{"compound": "paraelectric LiO₃Ta", "system": "ε_biax = +1.5% in the (0001) plane", "method": "DFT-r2SCAN", "out-of-plane strain normal to (0001) [%]": -1.062}
{"compound": "InGa3Te4", "space_group": "P3m1", "system": "-2% biaxial strain in the (0001) plane", "method": "PBE+D3(BJ)", "out-of-plane strain normal to (0001) [%]": 1.113}
{"compound": "ordered Sn₀.₂₅Si₀.₂₅Ge₀.₅", "space_group": "P31m", "system": "ε_biax = +3% in the (0001) plane", "method": "DFT-PBEsol", "out-of-plane strain normal to (0001) [%]": -0.972}
{"compound": "ordered Cd₀.₅Zn₀.₅O", "space_group": "R3m", "system": "ε_biax = +1% in the (0001) plane", "method": "DFT-PBE", "out-of-plane strain normal to (0001) [%]": -0.826}
{"compound": "ordered CuGa₀.₅Al₀.₅O₂", "space_group": "P3̄m1", "system": "ε_biax = +2.4% in the (0001) plane", "method": "DFT-PBEsol", "out-of-plane strain normal to (0001) [%]": -0.913}
{"compound": "BiNaS₂", "space_group": "R3̄m", "system": "ε_biax = -1.6% in the (0001) plane", "method": "DFT-PBEsol", "out-of-plane strain normal to (0001) [%]": 1.418}
{"compound": "CePbAl2O6", "space_group": "R32", "system": "-1.2% biaxial strain in the (0001) plane", "method": "DFT-PBE", "out-of-plane strain normal to (0001) [%]": 0.644}
{"compound": "graphite (C)", "space_group": "P6₃/mmc", "system": "ε_biax = +2% in the (0001) plane", "method": "rev-vdW-DF2", "out-of-plane strain normal to (0001) [%]": 0.384}
{"compound": "Na2TaNbO6", "space_group": "R3", "system": "-3% biaxial strain in the (0001) plane", "method": "DFT-PBE", "out-of-plane strain normal to (0001) [%]": 2.307}
{"compound": "ZnIn5", "space_group": "R32", "system": "-0.5% biaxial strain in the (0001) plane", "method": "DFT-r2SCAN", "out-of-plane strain normal to (0001) [%]": 0.485}
{"compound": "Li₂MgMn₃O₈", "space_group": "R3̄m", "system": "ε_biax = -2.4% in the (0001) plane", "method": "DFT-PBE", "out-of-plane strain normal to (0001) [%]": 1.328}
{"compound": "ordered MnSe₀.₅Te₀.₅", "space_group": "P6̄m2", "system": "ε_biax = +0.8% in the (0001) plane", "method": "DFT-PBE", "out-of-plane strain normal to (0001) [%]": -0.622}
{"compound": "AlNZr₂", "space_group": "P6₃/mmc", "system": "ε_biax = +1% in the (0001) plane", "method": "DFT-PBE", "out-of-plane strain normal to (0001) [%]": -0.703}
{"compound": "GaP", "space_group": "R3̄m", "system": "ε_biax = -0.75% in the (0001) plane", "method": "DFT-PBEsol", "out-of-plane strain normal to (0001) [%]": 0.246}
{"compound": "NaNbSe2", "space_group": "P63/mmc", "system": "+1.2% biaxial strain in the (0001) plane", "method": "DFT-PBEsol", "out-of-plane strain normal to (0001) [%]": -0.807}
{"compound": "S₃Se₃Sn₂Ti", "space_group": "P3m1", "system": "ε_biax = -0.75% in the (0001) plane", "method": "PBE+D3(BJ)", "out-of-plane strain normal to (0001) [%]": 0.570}
{"compound": "TiAl3C3", "space_group": "P63/mmc", "system": "-2% biaxial strain in the (0001) plane", "method": "DFT-PBE", "out-of-plane strain normal to (0001) [%]": 1.138}
{"compound": "B₆Mg₂W", "space_group": "P6/mmm", "system": "ε_biax = -1% in the (0001) plane", "method": "DFT-PBEsol", "out-of-plane strain normal to (0001) [%]": 0.212}
{"compound": "AsCdHgI", "space_group": "R3m", "system": "ε_biax = -1% in the (0001) plane", "method": "DFT (LDA)", "out-of-plane strain normal to (0001) [%]": 0.676}
{"compound": "FeNiPt", "space_group": "P3m1", "system": "ε_biax = -1.5% in the (0001) plane", "method": "DFT-PBE", "out-of-plane strain normal to (0001) [%]": 1.069}
{"compound": "Co₇Ir", "space_group": "P6̄m2", "system": "ε_biax = -1.5% in the (0001) plane", "method": "DFT-PBEsol", "out-of-plane strain normal to (0001) [%]": 0.865}
{"compound": "As₂CdSrZn", "space_group": "P3m1", "system": "ε_biax = +1% in the (0001) plane", "method": "DFT-PBEsol", "out-of-plane strain normal to (0001) [%]": -0.736}
{"compound": "Sn2Ge2SSe3", "space_group": "R-3m", "system": "+2.4% biaxial strain in the (0001) plane", "method": "DFT-PBEsol", "out-of-plane strain normal to (0001) [%]": -2.330}
{"compound": "Co₇Nb₆ mu phase", "system": "ε_biax = +3% in the (0001) plane", "method": "DFT-PBEsol", "out-of-plane strain normal to (0001) [%]": -2.137}